am-Ga2O3, O atom (neighbours Ga at 1.91 Å (which has 5 O), Ga at 1.93 Å (5 O), Ga at 1.94 Å (5 O)), quenched sample no. 5, free of defects, convolved with a 1 eV broadening function, energies calibrated on the observed peak of ZnO by r2SCAN with half a core hole (remark: such values missed their lab check; a learned potential made the glass) → O K-edge onset energy (σ = 0.25 Mb) 532.55 eV, O K-edge absorption centroid position in the 528–548 eV window 539.48 eV, E_peak (O K-edge XAS, peak 1 of 5) 535.2 eV, absorption peak position E_peak at the O K edge (peak 2 of 5) 536.7 eV, E_peak (O K-edge absorption, peak 3 of 5) 540.0 eV, position of the 4th of 5 absorption peaks at the O K edge 543.0 eV
outward diffusion of Cl at the Si/Ti-terminated Ti5Si3(0001) surface, 2.1 Cl atoms/nm², from its most stable site 2.15 to 4.3 Å deep to that up to 2.15 Å deep by rev-vdW-DF2 + harmonic transition-state theory (remark: not checked against measurements) → rate constant at 200 °C expressed as log₁₀(k/s⁻¹) -21.9, rate constant at 300 °C expressed as log₁₀(k/s⁻¹) -15.8, rate constant at 400 °C expressed as log₁₀(k/s⁻¹) -11.6
amorphous In-Zn oxide (In:Zn = 1:1), Zn atom (neighbours O at 1.90, 1.92 and 2.01 Å; H at 1.66 Å; nearest metal Zn at 2.98 Å; 1.66 Å from the defect) at an O vacancy holding two H (charge +2; as one H on metal and a hydroxyl; the missing O was bonded to 3 In and 1 Zn; nearest metals Zn at 1.8 Å, In at 2.2 Å, In at 2.3 Å, In at 2.8 Å and In at 3.0 Å) by LAK ΔSCF on r2SCAN geometries (remark: not checked against measurements; a learned potential made the glass; without the cell's charged background, about 0.2 eV higher per unit of positive charge) → Zn 2p core-level binding energy shift relative to the Zn average in the defect-free film 0.92 eV
breaking of the Si–F bond in Si(OH)3-F by aqueous OH⁻, microsolvated with 1 extra H2O, 1 mol·L⁻¹ etchant, associative (via adduct) by ωB97M-V/SMD//B3LYP-D4 (remark: this method missed its lab check; with so few waters the barrier may be far off) → ΔG‡ at 25 °C (maximum rise in G from the reactants or any prior minimum) 45.6 kJ/mol, common logarithm of the transition-state theory (TST) rate per bond per second in 1 molar etchant at 25 °C 4.8
attack of the HO2⁻ anion on the Si-N bond of the silicon nitride model cluster Si(NH2)F2-N(SiH3)2 in aqueous solution, cleaving it with the O-O bond of the anion preserved, microsolvated by 3 extra waters, 1 mol/L etchant, associative route by ωB97M-V/SMD//B3LYP-D4 (remark: this method missed its lab check; no saddle was found, so a constrained structure stands in for it) → Gibbs free energy of the first transition state (Si-O bond formation) relative to the separated reactants at 25 °C 25.9 kJ/mol
ordered Mg0.25Zn0.75Se (P-43m), Sn_{Se}, chemically ordered alloy by r²SCAN (remark: this charge state isn't settled) → Bader charge of the Sn atom in charge state +4 0.95 e, Bader charge of the Sn atom in charge state +3 0.64 e, Bader charge of the Sn atom in charge state +2 0.47 e, Bader charge of the Sn atom in charge state +1 0.00 e, Bader charge of the Sn atom in charge state 0 -0.39 e, Bader charge of the Sn atom in charge state -1 -0.55 e
single Cu atom adsorbed on a pseudomorphic Ni bilayer on Ru(0001) by GGA-PBEsol (remark: the added element's arrangement is assumed) → shortest adatom–Ni bond length at the saddle point of the hop with the lowest activation energy 2.28 angstrom, elevation above the unadsorbed surface's outermost atom at the activated state of the easiest hop 1.47 angstrom, net Bader charge at the saddle point of the lowest-energy hopping path 0.01 e, unsigned Hirshfeld spin moment of the adatom in the transition state for the easiest hop 0.02 μB
Si(100)-(2×1) with a monolayer of hydrogen (one H on every dimerized Si), reaction Si-H* + La(iPrCp)3 → Si-La(iPrCp)2* + iPrCpH (ligand exchange on a hydrogen-ended surface), computational cell spanning 1.18 nm^2 by r2SCAN+rVV10 (remark: not checked against measurements) → E_ads before reaction (negative = bound) -0.98 eV, reaction energy from separated reactants to separated products 0.74 eV, reaction energy ΔE at the best site sampled, with reactants and products at infinite separation 0.63 eV, ΔE (separated reactants → adsorbed products, before desorption) 0.14 eV, energy cost of releasing the product molecule from the surface into the gas phase 0.60 eV
wurtzite AlN (P63mc), Ca on Al's site next to interstitial H, charge +1, spin 1/2, about C1 symmetry, nucleus: N with 3 Al at 1.90 to 1.94 Å and 1 Ca at 2.24 Å, with the most spin by DD-PBE0 on HSE06 geometries → ¹⁴N isotropic hyperfine coupling constant 22.3 MHz, dipolar hyperfine coupling T of ¹⁴N (A∥ = A_iso + 2T) 35.7 MHz, ¹⁴N quadrupole coupling constant e²qQ/h 5.25 MHz, net spin within the atom's Voronoi cell 0.756 electrons
GaP, H_{i}, M_tot = 1 μ_B at q = 0, M_tot = 0 μ_B at q = -1, metastable state at q = 0 by r²SCAN (remark: one charge is never the lowest (negative U); such energies were too low in their lab check) → Eem for electron capture at q = 0 (vertical, if radiative) 0.95 eV, vertical defect-to-conduction-band transition energy, initial charge -1 1.80 eV, vertical photoionisation energy for hole release from charge state 0 0.90 eV
amorphous As2Se3, reaction As-As + HCl → As-Cl + H-As of one molecule with one As-As bond, at one 2.55 Å bond picked for a low transition state, with the attacked As bonded to 2 Se and 1 As, and the leaving As to 1 Se and 2 As at angles of 85° and 101° to the bond by PBE0-D3(BJ) on r2SCAN+rVV10 geometries (remark: a learned potential made the glass; the highest of 2 saddles; a higher saddle may lie on the way) → theoretical transition-state band gap at Γ 2.30 eV
interstitial Co in amorphous ZrSiO4, charge state 0, averaged over cells by r2SCAN+rVV10 on r2SCAN geometries (remark: not checked against measurements; a learned potential made the glass; charge or spin leaves the guest in some cells) → Em (10 Å, from lowest-energy site) 1.57 eV
ordered Hf0.5Zr0.5O2 (Pc), Ga_{Hf}-V_{O} complex, ferroelectric orthorhombic phase with alternating (001) planes of Hf and Zr, q = -3, at the O site neighboring 2 Hf at 2.04–2.14 Å and 1 Zr at 2.17 Å by r²SCAN (remark: such values missed their lab check) → initial-state chemical shift of the oxygen 1s binding energy with respect to the defect-free host, averaged over 2 atoms 3.2 Å from the defect centre (2nd of 3 environments at that distance in descending order of value) -0.33 eV, initial-state ΔEB(O 1s), defective minus perfect crystal, for a single atom 3.2 Å from the defect centre (highest signed value of 3 site types there) -0.27 eV, O 1s XPS binding energy shift from the pristine host (initial-state approximation, one atom 3.3 Å away from the defect center) -0.09 eV, O 1s XPS binding energy shift from the pristine host (initial-state approximation, one atom 3.4 Å away from the defect center) -0.99 eV, O 1s XPS binding energy shift from the pristine host (initial-state approximation, one atom 3.6 Å away from the defect center) -0.29 eV
reaction of adsorbed Rh(acac) with adsorbed H to give adsorbed Rh and adsorbed Hacac on Rh(100), Hacac: acetylacetone (enol), acac: acetylacetonate by r2SCAN+rVV10//rev-vdW-DF2 (remark: the same calculation in rev-vdW-DF2 missed its lab check) → E_act vs. separately adsorbed reactants 1.32 eV
monoclinic ZrO2, Mo_{i} by DD-RSH-CAM (remark: a lower state may be missing; this method missed its lab check) → lowest stable defect charge state -2 e
TiB2 (P6/mmm), Be_{i} by r²SCAN (remark: not checked against measurements; may not be converged with the cell's size; it pushes an atom of B off its site) → Be defect formation energy (reference: elemental bulk Be) 6.15 eV
rhombohedral LaAlO3 (R-3c), Ca_{La}-H_{i} complex, lowest-energy configuration for each charge state by HSE (remark: rough, as the host's stress is far from linear; the supercell may bias an open shell's anisotropy; not checked against measurements) → sensitivity of the defect formation energy to biaxial tensile strain in the (001) plane, charge state +1, electron chemical potential at the VBM -53 meV/%, dE_f/dε for uniaxial stress ∥ [100] (ε > 0 in tension, q = +1, EF = E_VBM, min. over orientations) -57 meV/%, formation energy change per unit tensile strain under [100] uniaxial stress, highest value over orientations, q = +1, EF at the valence band maximum 23 meV/%
gaseous Co(OAc)3, name: tris(acetato)cobalt by ωB97M-V//ωB97X-D3(BJ) → change in cation energy upon geometry optimization from the neutral structure -0.21 eV
InGaZnO4 (P2/m), Li_{Zn}-N_{O} complex, ordered-cation cell, O site, neighbours 2 Ga + 2 Zn, d_avg = 2.03 Å, M = 2 μB (q = +2), M = 1 μB (q = +1), metastable at q = +1 by DD-r2SCAN (remark: one charge is never the lowest (negative U); one vibration describes it poorly; from an extrapolated curve; such barriers missed their lab check, and real ones can be far lower) → height of the crossing point above the initial-state minimum in the configuration coordinate diagram, hole capture at q = +1 0.02 eV
HfO2 in non-crystalline form, one triplet O2 molecule, at the minimum-energy site of one simulation cell, centre 2.2 Å from the closest atom of the guest-free glass, closest contact O···O = 2.45 Å by rev-vdW-DF2 on r2SCAN+rVV10 geometries (remark: not checked against measurements; a learned potential made the glass; the search can miss sites where the gas takes an electron or reacts) → E(host + dissolved gas) − E(host) − E(free gas) 1.01 eV
c-BN, vanadium substitutional on B, charge -1, spin 3/2, about C3v symmetry, nucleus: N with 3 B at 1.50 to 1.51 Å and 1 V at 1.86 Å, 1.86 Å from the atom with the most spin, mean of 3 alike by DD-PBE0 on HSE06 geometries → ¹⁴N isotropic hyperfine coupling constant -2.96 MHz, dipolar hyperfine coupling T of ¹⁴N (A∥ = A_iso + 2T) -0.30 MHz, ¹⁴N quadrupole coupling constant e²qQ/h -2.57 MHz, net spin within the atom's Voronoi cell 0.041 electrons
WO3 in non-crystalline form, one Ar atom, most stable site in a single supercell, center 3.15 Å from the nearest unperturbed host atom, shortest guest–host distance d(Ar–O) = 3.19 Å by r2SCAN+rVV10 (remark: not checked against measurements; a learned potential made the glass; its cells are open ones, with large voids) → E(host + dissolved gas) − E(host) − E(free gas) -0.26 eV, solution-energy zero-point correction ΔE_ZPE 0.01 eV
an antiparallel bilayer of MgCl2 on PtSe2 midway between AbC AcB and AbC BaC stacking, sites lettered from the bottom, anions in capitals, strained to a common lattice by HSE06-D3(BJ) on r2SCAN+rVV10 geometries (remark: not checked against measurements; sensitive to the layer spacing, which this method didn't relax) → E − E(AbC AcB) 17.92 meV per unit cell
rutile TiO2 (P42/mnm), Ga on Ti's site, in the growth that favours it most, with chemical potentials relative to the elements of -3.57 eV for Ga and -7.76 eV for Ti by r2SCAN with HSE06 band edges (remark: not checked against measurements) → E_f(q = +1, EF = E_VBM) 1.60 eV
HF-induced Si-Br cleavage in Si(SiH3)3-Br (halogen-etched Si cluster model, aqueous), microsolvated by 4 extra waters, 1 mol/L etchant, associative route by PBE0-D3(BJ)/SMD//B3LYP-D4 (remark: this method missed its lab check) → Gibbs free energy of the reactant complex relative to the separated reactants at 25 °C 35.1 kJ/mol, free energy ΔG of the reaction intermediate referenced to infinitely separated reactants (adduct, 25 °C) 4.0 kJ/mol, Gibbs free energy change from the separated reactants to the product complex at 25 °C -15.1 kJ/mol
free-standing (111) slab of polar orthorhombic (Pca21) ZrO2 with 6 cation layers, polar axis c, 1 × (OH⁻ on +P face, H⁺ on −P face) per 46 Å² cell, 2 Y on Zr sites and 1 O vacancy per cell, dopants in the outermost cation plane on the negative side by PBEsol on r2SCAN+rVV10 geometries (remark: not checked against measurements; includes a lasting rearrangement of the host; sensitive to the arrangement of H) → vacuum-level step change ΔΔE_vac (doped minus undoped, positive minus negative side of the polarisation) 0.67 eV
superlattice of alternating (001) layers of perovskite BaTiO3 and BaZrO3, 2 and 2 cation planes in turn, stress-free, space group Pnc2 by r2SCAN+rVV10 (remark: not checked against measurements) → Δr_max(O) from the ideal site 0.18 angstrom
(10-10) surface of β-Si3N4 bearing 4.5 NH2 and 4.5 NH per square nanometer, band of the symmetric N-H stretch of hydrogen-bonded NH2 bonded to Si (2 modes per cell) at the reacting site before the step N-H* + SiMe3(NMe2) → N-SiMe3* + HNMe2, slab model with a cell area of 1.3 nm² by HSE06-D3(BJ) → average length of the bonds undergoing the stretching vibration 1.015 angstrom
ZrSi2 (Cmcm), Cu solute, element-rich limits at μi = μi(pure element) or where a vacancy formation energy reaches zero, other compounds neglected by RPBE on r2SCAN geometries (remark: not checked against measurements) → activation energy for interstitial diffusion at equilibrium under Zr-rich conditions, referenced to the most stable site 3.54 eV, activation energy for interstitial diffusion at equilibrium under Si-rich conditions, referenced to the most stable site 2.72 eV
aqueous peroxyacetic-acid/HF oxidation of the Si-Ge bond in SiH(GeH3)2-GeH3 (a SiGe cluster model), 1 mol dm⁻³ preassociated etchant, 3 further water molecules treated explicitly, oxidation in one elementary step by r2SCAN-D4/SMD//B3LYP-D4 (remark: this method missed its lab check; ωB97M-V's barriers for Ge and SiGe are far above those from measured etch rates) → ΔG‡ at 25 °C (maximum rise in G from the reactants or any prior minimum) 78.7 kJ/mol, log10 of the Eyring rate constant per bond (s⁻¹) at 25 °C and 1 M preassociated etchant -1.0
Al7BN8 (Cm), Gd_{Al}, ordered compound, not a random alloy, Wyckoff site 4b, 4 × N at d_avg = 1.90 Å by HSE (remark: the carriers may be the host's own; a charge may not be stable; the host's gap may be too narrow; 4f levels left out) → transition level ε(-1/-2) measured from the VBM 4.68 eV, transition level ε(-1/-2) measured down from the CBM 0.37 eV
YAG (Y3Al5O12), Au_{Y}, chemical potentials referenced to the elemental phases by HSE (remark: a hybrid suits this metal reservoir poorly; not checked against measurements) → E_f(q = -2, EF = E_VBM) 18.02 eV